Ti4Ta3VC8 (C2/m) (+1.2% uniaxial strain along [001]) was studied in r2SCAN, where its cell volume per atom equals 10.5 A^3/atom.